First-principles data

Compound  Symmetry  Case  Method  Compression modulus [GPa]  expt.
ScGeTe4  Cmc21  -  r²SCAN+rVV10  26  -
lithium lutetium germanide LiLu₄Ge₄  Pnma, no. 62  -  DFT (r2SCAN)  80  -
Na₂Mg₂(SO₄)₃  C2/c, no. 15  -  DFT (r2SCAN)  74  -
scandium tin oxide Sc₂SnO  Pnma, no. 62  -  DFT (r2SCAN)  80  -
YRe2SiC  Pnma  -  DFT (r2SCAN)  215  -
Cu₂Ga₂Te₃Se  C2, no. 5  -  r²SCAN+rVV10  61  -
Ga2AlTe3  C2/m  -  r²SCAN+D4  21  -
Cu₃NbTe₂S₂  Cmm2, no. 35  -  r²SCAN+rVV10  43  -
Y₄GeS₃  I4/mmm, no. 139  -  DFT (r2SCAN)  89  -
Cs₂AgSbCl₆ double perovskite  -  -  r²SCAN+rVV10  32  -
SrGeTeO₆  P312, no. 149  -  DFT (PBEsol)  106  -
gold tantalum oxide AuTa₃O₈  Ibam, no. 72  -  DFT (r2SCAN)  217  -
thallium barium oxide Tl₂Ba₃O₆  I4/mmm, no. 139  -  DFT (r2SCAN)  86  -
iron silicide Fe₄Si  I4/m, no. 87  non-spin-polarized  DFT (r2SCAN)  294  -
ordered Sr₀.₅Ca₀.₅O₂  C2, no. 5  -  DFT (r2SCAN)  86  -
antiperovskite Ca₃SbN  -  -  r²SCAN+rVV10  64  -
intermetallic LiCa₃Ni  P2₁/m, no. 11  -  DFT (r2SCAN)  20  -
nickel hafnium fluoride NiHfF₆  R-3, no. 148  -  r²SCAN+U  15  -
Cr₃SiB₄  Pmmm, no. 47  -  DFT (PBEsol)  296  -
strontium niobium oxide Sr₄Nb₃O₁₀  I4/mmm, no. 139  -  DFT (r2SCAN)  164  -
intermetallic MgZrBi  P4/nmm, no. 129  -  r²SCAN+rVV10  69  -
intermetallic RbSn  I4₁/acd, no. 142  -  DFT (r2SCAN)  13  -
calcium manganese titanium oxide CaMnTi₂O₆  P4₂mc, no. 105  -  r²SCAN+U  186  -
intermetallic DyTh₃Pd₁₂  P4/mmm, no. 123  -  DFT (r2SCAN)  148  -
intermetallic Re₃Fe  P6₃/mmc, no. 194  -  DFT (r2SCAN)  320  -
intermetallic TiNi₆Ga  P4/mmm, no. 123  -  DFT (PBEsol)  213  -
Er₅As₄Se  Immm, no. 71  -  DFT (r2SCAN)  87  -
TmTaC2  R-3m  -  DFT (r2SCAN)  232  -
Sc2V3O8  C2  -  DFT (r2SCAN)  128  -
Tl₄As₂S₅  Cm, no. 8  -  r²SCAN+rVV10  22  -
NaCl-type LiBr  -  -  r²SCAN+rVV10  30  bulk modulus 23.8 GPa (rocksalt, 293 K)
terbium nickel silicide TbNi₂Si₂  I4/mmm, no. 139  -  DFT (r2SCAN)  147  -